Calculated properties

compound & symmetry & functional & mean Bader atomic volume of aluminum [Å^3] & mean Bader atomic volume of carbon [Å^3] & mean Bader atomic volume of nitrogen [Å^3] \\
\hline
Al5C3N & No. 186 & r²SCAN & 4.3 & 20.5 & 18.9 \\